First-principles data

r²SCAN run on orthorhombic Rb4Au3Cd (space group Pmm2) finished: unscreened Drude plasma energy = 2.53 eV, lowest principal unscreened plasma frequency = 1.07 eV, energy of the lowest plasmon mode = 5.65 eV, solar energy absorption of an opaque layer = 68 %, daylight transmittance of a 10 nm film = 50 %, hyperbolic spectral bandwidth Δ(ħω) = 0.24 eV
r²SCAN run on rhombohedral Ni3Pd3Pt (space group R-3) finished: magnetic moment = 0.57 μB per atom
r2SCAN+rVV10 run on Tl2MnCr2Te6 (space group C2/m) finished: ρλ product along the least favorable axis = 72.2 ×10⁻¹⁶ Ω m², spin polarization of the current = 46 %
r2SCAN+U run on tetragonal Rb3CrF7 (space group P4/mbm) finished: maximum local spin magnetic moment μ_spin within a sphere = 1.62 μ_B, average spin splitting in the highest 1 eV of occupied states = 0.006 eV, mean spin splitting ⟨ΔEs⟩ of the empty bands (lowest 1 eV) = 0.002 eV, total energy of the lowest non-AM ordering minus that of the lowest AM ordering = 0.0 meV per magnetic atom
r2SCAN+rVV10 run on monoclinic Cu2HgGeTe2Se2 (space group C2) finished: occupation n_3d per Cu atom = 9.8, occupied Cu 3d band centre relative to EF = -2.37 eV, occupation n_5d per Hg atom = 10, occupied Hg 5d band centre relative to EF = -7.45 eV, occupation n_4s per Ge atom = 1.4, occupied Ge 4s band centre relative to EF = -9.87 eV
r²SCAN run on tetragonal Sr2CaAg4Zn3 (space group P-4m2) finished: DOS at the Fermi level = 0.52 per eV per atom
r2SCAN+rVV10 run on monoclinic BaGeS3 (space group P21/c) finished: CBM effective mass = 0.73 m0
r²SCAN run on Y5Pd2Sb (space group I4/mcm), 121Sb Mössbauer spectrum finished: isomeric shift of Sb referred to InSb = 1.76 mm/s, quadrupolar coupling constant at the Sb nucleus = -1.08 mm/s, electric field gradient Vzz at Sb = 2.46 ×10²¹ V/m², quadrupole asymmetry parameter for antimony = 0.00
r2SCAN+rVV10 shifted to the HSE06 gap run on orthorhombic Cs2AgBr2F2 (space group Cmce) finished: refractive index extrapolated to infinite wavelength = 1.84, optical permittivity ε_opt = 3.38, optical constant n at 589 nm = 1.83, long-wavelength birefringence = 0.264, birefringence Δn at 589 nm = 0.114, direct optical absorption onset E_onset at 1 μm⁻¹ = 1.96 eV
r2SCAN+rVV10 run on hexagonal ScBi (scandium bismuthide) (space group P63/mmc) finished: E_f = -0.86 eV/atom
r2SCAN+rVV10 run on Ac2C2I (space group C2/c) finished: bare plasma frequency ωpl = 2.63 eV, r.m.s. Fermi speed = 4.36 ×10⁵ m/s, product of resistivity and mean free path = 42.9 ×10⁻¹⁶ Ω m², minimum unscreened plasma frequency = 0.53 eV, Drude plasma energy (maximum over directions) = 4.04 eV, ρ0λ along the best axis = 21.0 ×10⁻¹⁶ Ω m²
r2SCAN+rVV10 run on monoclinic CmSCl (space group P21/c) finished: E_f = -2.44 eV/atom
r²SCAN run on monoclinic Na2MgSi5O12 (space group P2/c) finished: bandgap pressure coefficient αP = 55.5 meV/GPa, theoretical slope of Eg versus the natural logarithm of volume = -7.13 eV, B = 128 GPa
r²SCAN run on orthorhombic AgAlP2S6 (space group Fdd2) finished: occupation n_4d per Ag atom = 9.9, occupied Ag 4d band centre relative to the VBM = -2.52 eV, occupation n_3p per Al atom = 1.7, occupation n_3p per P atom = 2.9, occupation n_3p per S atom = 4.6, occupied S 3p band centre relative to the VBM = -2.81 eV
r²SCAN run on MoPt3Zn2 (space group P4/mmm) finished: ρλ product along the least favorable axis = 10.9 ×10⁻¹⁶ Ω m²
r2SCAN+U run on monoclinic Zn2TaMoO6 (space group P21/m) finished: elastic tensor component C44 = 76.0 GPa, elastic tensor component C55 = 109 GPa, elastic tensor component C66 = 56.2 GPa, elastic tensor component C15 = -15.0 GPa, elastic tensor component C25 = -7.8 GPa, elastic tensor component C35 = 15.9 GPa
HSE06 run on rhombohedral Ba2SbI (space group R-3m) finished: theoretical lowest direct bandgap = 1.60 eV, theoretical band-gap energy (incl. SOC) = 1.34 eV, theoretical smallest same-k valence-to-conduction gap with SOC = 1.49 eV
r2SCAN+rVV10 run on monoclinic Ga(NH3)2Cl3 (space group C2/m) finished: electric field gradient Vzz at Ga = 12.1 ×10²¹ V/m², quadrupole asymmetry parameter for gallium = 1, absolute value of eQV_zz/h at the gallium nucleus = 50.1 MHz, highest nuclear quadrupole resonance frequency of gallium = 28.9 MHz, electric field gradient Vzz at N = -3.22 ×10²¹ V/m², quadrupole asymmetry parameter for nitrogen = 0.13
r²SCAN run on hexagonal SrAuGa (space group P-6m2) finished: density of states at the Fermi level with spin-orbit coupling = 0.53 per eV per atom
r²SCAN run on ScTi3Sb2 (space group I4mm) finished: ρλ product along the least favorable axis = 31.3 ×10⁻¹⁶ Ω m², spin polarization of the current = 53 %
r2SCAN+rVV10 run on monoclinic FeTa2S6 (space group C2/m) finished: Bader volume averaged over Fe sites = 12.1 Å^3, Bader volume averaged over Ta sites = 11.8 Å^3, Bader volume averaged over S sites = 22.9 Å^3
r2SCAN+U run on CsUWO6 (space group Imma) finished: CBM effective mass = 1.00 m0
r²SCAN run on hexagonal LaY2Ga6 (space group P6/mmm) finished: electric field gradient Vzz at La = 2.47 ×10²¹ V/m², quadrupole asymmetry parameter for lanthanum = 0.00, absolute value of eQV_zz/h at the lanthanum nucleus = 12.3 MHz, highest nuclear quadrupole resonance frequency of lanthanum = 2.63 MHz, electric field gradient Vzz at Y = 2.02 ×10²¹ V/m², quadrupole asymmetry parameter for yttrium = 0.00
r²SCAN run on Sr2PdPtIn4 (space group Amm2) finished: volume-normalized absorption cross section of a small nanosphere in water (400–700 nm) = 19 μm²/μm³, volume-normalized absorption cross section of a small nanosphere in water (700–1350 nm) = 6.1 μm²/μm³
r²SCAN run on monoclinic Hf2V3Si4 (space group P21/c) finished: interband part of Im ε(ω) at a photon energy of 3 eV = 14, interband part of Im ε(ω) at a photon energy of 5 eV = 10
r²SCAN run on monoclinic ZnIn2Ga6 (space group P2/m) finished: Zn 3d partial density of states at the Fermi level per eV per Zn atom = 0.012, In 5s partial density of states at the Fermi level per eV per In atom = 0.092, In 5p partial density of states at the Fermi level per eV per In atom = 0.27, Ga 4s partial density of states at the Fermi level per eV per Ga atom = 0.10, Ga 4p partial density of states at the Fermi level per eV per Ga atom = 0.28
r²SCAN run on Mg2AgZn3 (space group R-3m) finished: CIELAB lightness L* = 89, CIELAB a* = 2, yellowness (b*) = -3, colour coordinate C* (CIELAB) = 3
r²SCAN run on tetragonal Ni2MnGa (space group I4/mmm) finished: interband part of Im ε(ω) at a photon energy of 3 eV = 9.6, interband part of Im ε(ω) at a photon energy of 5 eV = 7.5
r²SCAN run on Pt7Cu2 (space group P-31m) finished: optical reflectivity R at 450 nm = 67 %, optical reflectivity R at 550 nm = 72 %, optical reflectivity R at 633 nm = 74 %, optical reflectivity R at 650 nm = 75 %
r2SCAN+U run on monoclinic KCe(SO4)2·H2O (space group P21/c) finished: elastic tensor component C46 = 6.0 GPa
r²SCAN run on monoclinic Li5V2N5 (space group C2/m) finished: energy offset between the first and second valence bands = 0.17 eV
r2SCAN+rVV10 run on AgZrCl6 (space group C2/m) finished: magnetic moment = 0.00 μB per atom